Calculated properties

When Al₂GaGdO₆ (Cm) is calculated with r2SCAN+rVV10, the net magnetic moment is 0.70 μB per atom. When a sheet of CuCl2 (+3% uniaxial strain in its plane, at right angles to a shortest lattice vector) is calculated with PBE, the work function is 6.46 eV.